{"compound": "bare amorphous InGaZnO4", "system": "band of the rock of CH3 bonded to Ga (mixed with the rock of CH3 bonded to Al; 2 modes per cell) at the reacting site before the step AlMe2* → AlMe* + Me* (earlier: AlMe3 monomer dissociates at its bond to Me), supercell cross-section 1.2 nm²", "method": "DFT-PBEsol", "remark": "not checked against measurements; one small patch, and a learned potential made the glass; rough, from few k-points", "sum of the two in-plane components of the infrared intensity per cell [km/mol]": 99}
{"compound": "ZrHfO4", "space_group": "Pc", "system": "(F(O)–Ta(Hf)) defect complex, alloy with ordered site occupancies, energetically preferred defect structure taken separately for each charge", "method": "DFT-r2SCAN", "remark": "the pair may not be bound; the supercell may bias an open shell's anisotropy; not checked against measurements", "minimum eigenvalue of the elastic dipole tensor P(q = +1), electron chemical potential at the VBM (positive for a defect that expands the host) [eV]": -5.4, "P_2 (principal elastic dipole components ordered P_1 ≤ P_2 ≤ P_3, positive = expansive), q = +1, E_F = E_VBM [eV]": 0.2, "maximum eigenvalue of the elastic dipole tensor P_ij for q = +1 and E_F = E_VBM (positive = expansive) [eV]": 1.0}
{"compound": "bare anatase TiO2(101)", "system": "one impact of a neutral 25 eV Ar atom, incident along the normal, aimed at a point 0.1 Å from the highest Ti atom, on a line that passes 1.58 Å from O at the top and 0.10 Å from Ti 0.9 Å below the top, slab at 0 K", "method": "r2SCAN molecular dynamics", "remark": "not checked against measurements; one trajectory, not a mean", "number of slab bonds broken and not re-formed between the remaining atoms after relaxation": 3, "newly formed bond count in the slab among the atoms that remain, after relaxation": 3}
{"compound": "amorphous mixed oxide of indium, gallium and zinc in the atomic proportions 1:3:6", "system": "Zn atom (bonded to 4 O at 1.96 to 2.02 Å), pristine structure from quench run 5", "method": "DFT-r2SCAN", "remark": "such values missed their lab check; a learned potential made the glass", "C_Q (e²qQ/h) of ⁶⁷Zn [MHz]": 5.8, "electric field gradient asymmetry parameter": 0.35}
{"compound": "AlCl3 adsorbed on Al-terminated γ-TiAl(110) precovered with 6.6 I per nm²", "system": "1.37 nm² cell", "method": "RPBE//rev-vdW-DF2", "remark": "may include a further rebuilding of the surface; a rough estimate, and no saddle; the path's top lies elsewhere", "molecular penetration barrier of the covering layer, gas-phase reference [eV]": 3.01}
{"compound": "amorphous mixed oxide of indium, gallium and zinc in the atomic proportions 2:1:3", "system": "Zn atom (with a share of the trapped electrons; neighbours O at 1.89, 1.94 and 2.10 Å; nearest metal Zn at 2.44 Å; 2.51 Å from the defect) at interstitial H (charge -1; as a hydroxyl; nearest metals Zn at 2.5 Å, Ga at 2.7 Å, Zn at 2.7 Å, In at 2.9 Å and In at 2.9 Å)", "method": "r2SCAN ΔSCF", "remark": "not checked against measurements; a learned potential made the glass; it may ionize in a larger cell; metals trap two of the electrons, and in HSE06 such forms are almost never as stable as charge +1; includes a lasting rearrangement of the glass; without the cell's charged background, about 0.2 eV higher per unit of positive charge", "XPS chemical shift ΔE_b of the Zn 2p level relative to its mean in the defect-free film [eV]": -0.08}
{"compound": "GeH4 adsorption complex on clean Cu(100)", "system": "coverage 0.99 per nm², reacted: split into GeH3 (on Cu) and H (on Cu), 1 Ge-H bond opened", "method": "vdW-DF2", "remark": "the same calculation in r2SCAN+rVV10 missed its lab check", "E_ads for reactive adsorption from the gas phase (negative if exothermic) [eV]": -0.15}
{"compound": "β-Ga2O3 (C2/m) containing Ta_Ga defects at 9.5×10²⁰ cm⁻³ (2.5% of all Ga sites)", "system": "ordered neutral dopants, site CN = 6 (O neighbors), undoped-host lattice (r2SCAN), site sym. m, w/o SOC", "method": "LAK on r2SCAN geometries", "remark": "not checked against measurements", "height of the Fermi level above the conduction band bottom [eV]": 1.062}